CdK2Te2 (Ibam, No. 72) by r2SCAN+rVV10 shifted to the HSE06 gap → calculated onset above band gap 0.05 eV, onset of direct absorption at 10 per μm 3.32 eV, direct absorption at 589 nm 0.00 per μm, efficiency of an ideal solar cell 0.5 μm thick by direct absorption 7.2 %
Cu4IBr2Cl (I-42m, No. 121) by r2SCAN shifted to the HSE06 gap → calculated onset above band gap 0.01 eV, onset of direct absorption at 10 per μm 4.28 eV, direct absorption at 589 nm 0.00 per μm, efficiency of an ideal solar cell 0.5 μm thick by direct absorption 14.4 %
Au2Cs2Se3 (C2/c, No. 15) by r2SCAN+rVV10 shifted to the HSE06 gap → calculated onset above band gap 0.27 eV, onset of direct absorption at 10 per μm 2.72 eV, direct absorption at 589 nm 0.00 per μm, efficiency of an ideal solar cell 0.5 μm thick by direct absorption 14.4 %
BaGeReO6 (P312, No. 149) by r2SCAN shifted to the HSE06 gap → calculated onset above band gap 0.18 eV, onset of direct absorption at 10 per μm 2.40 eV, direct absorption at 589 nm 0.00 per μm, efficiency of an ideal solar cell 0.5 μm thick by direct absorption 15.5 %
Ag2OF2 (C2/m) by r2SCAN shifted to the HSE06 gap → calculated onset above band gap 0.21 eV, onset of direct absorption at 10 per μm 2.12 eV, direct absorption at 589 nm 8.2 per μm, efficiency of an ideal solar cell 0.5 μm thick by direct absorption 24.6 %
TaTe4I (P-1, No. 2) by r2SCAN shifted to the HSE06 gap + spin-orbit coupling → calculated onset above band gap 0.09 eV, onset of direct absorption at 10 per μm 0.90 eV, direct absorption at 589 nm 34 per μm, efficiency of an ideal solar cell 0.5 μm thick by direct absorption 18.1 %
In4CdMgS8 (R3m, No. 160) by r2SCAN shifted to the HSE06 gap → calculated onset above band gap 0.27 eV, onset of direct absorption at 10 per μm 3.26 eV, direct absorption at 589 nm 1.6 per μm, efficiency of an ideal solar cell 0.5 μm thick by direct absorption 19.2 %
TaSr2Na3S6 (C2/m, No. 12) by r2SCAN shifted to the HSE06 gap → calculated onset above band gap 0.24 eV, onset of direct absorption at 10 per μm 2.93 eV, direct absorption at 589 nm 0.00 per μm, efficiency of an ideal solar cell 0.5 μm thick by direct absorption 7.1 %
TlCsSiTe2S (C2/m, No. 12) by r2SCAN+rVV10 shifted to the HSE06 gap → calculated onset above band gap 0.20 eV, onset of direct absorption at 10 per μm 2.93 eV, direct absorption at 589 nm 0.00 per μm, efficiency of an ideal solar cell 0.5 μm thick by direct absorption 10.8 %
BiAgY2O6 (R3, No. 146) by r2SCAN shifted to the HSE06 gap → calculated onset above band gap 0.18 eV, onset of direct absorption at 10 per μm 3.16 eV, direct absorption at 589 nm 0.00 per μm, efficiency of an ideal solar cell 0.5 μm thick by direct absorption 14.9 %
NbTaNa2Se4 (P-6m2, No. 187) by r2SCAN shifted to the HSE06 gap → calculated onset above band gap 0.63 eV, onset of direct absorption at 10 per μm 1.61 eV, direct absorption at 589 nm 38 per μm, efficiency of an ideal solar cell 0.5 μm thick by direct absorption 15.7 %
C30H24N6 (P-1, No. 2) by r2SCAN+rVV10 shifted to the HSE06 gap → calculated onset above band gap 0.03 eV, onset of direct absorption at 10 per μm 2.59 eV, direct absorption at 589 nm 0.00 per μm, efficiency of an ideal solar cell 0.5 μm thick by direct absorption 10.4 %
C4H4CdN10 (Pbcn, No. 60) by r2SCAN+rVV10 shifted to the HSE06 gap → calculated onset above band gap 0.01 eV, onset of direct absorption at 10 per μm 1.95 eV, direct absorption at 589 nm 75 per μm, efficiency of an ideal solar cell 0.5 μm thick by direct absorption 27.2 %
Na3P11 (Pbcn, No. 60) by r2SCAN shifted to the HSE06 gap → calculated onset above band gap 0.16 eV, onset of direct absorption at 10 per μm 3.16 eV, direct absorption at 589 nm 0.00 per μm, efficiency of an ideal solar cell 0.5 μm thick by direct absorption 7.8 %
TaLaON2 (P2_1/c, No. 14) by r2SCAN shifted to the HSE06 gap → calculated onset above band gap 0.38 eV, onset of direct absorption at 10 per μm 2.94 eV, direct absorption at 589 nm 0.00 per μm, efficiency of an ideal solar cell 0.5 μm thick by direct absorption 8.6 %
PtZnBi2O6 (P2_1/c, No. 14) by r2SCAN shifted to the HSE06 gap → calculated onset above band gap 0.14 eV, onset of direct absorption at 10 per μm 3.11 eV, direct absorption at 589 nm 0.00 per μm, efficiency of an ideal solar cell 0.5 μm thick by direct absorption 10.8 %